| Formula | Symmetry | Theory | Worst-axis resistivity scaling figure of merit ρ$_{0}$ × λ [×10⁻¹⁶ Ω m²] |
|---|---|---|---|
| tetragonal CaV$_{2}$Ir$_{2}$ | I4/mmm, No. 139 | r2SCAN meta-GGA | 25.8 |
| orthorhombic Sr$_{2}$CuZrSe$_{5}$ | Cmc2$_{1}$, No. 36 | r2SCAN+rVV10 | 247 |
| tetragonal Au2Si2Sm | I4/mmm | r2SCAN meta-GGA | 17.8 |
| orthorhombic Y$_{5}$In$_{2}$O$_{2}$ | Imma, No. 74 | r2SCAN meta-GGA | 55.4 |
| tetragonal BaNiGa$_{3}$ | I4mm, No. 107 | r2SCAN meta-GGA | 20.3 |
| rhombohedral ordered ScSb$_{0.5}$P$_{0.5}$ | R$\bar{3}$m, No. 166 | r2SCAN meta-GGA | 44.1 |
| monoclinic MgGa$_{6}$Sn$_{2}$ | C2/m, No. 12 | r2SCAN meta-GGA | 11.3 |
| rhombohedral nickel monoaluminide | R$\bar{3}$, No. 148 | r2SCAN meta-GGA | 35.3 |